formula & case & method & Bader charge of P (ground state) [e] \\
\hline
sinoite (disilicon dinitride oxide) & P at the Si position paired with P at the Si position, charge -2, atom: P with 1 O at 1.70 Å and 1 N at 1.83 Å, part of the defect & r2SCAN & 0.77 \\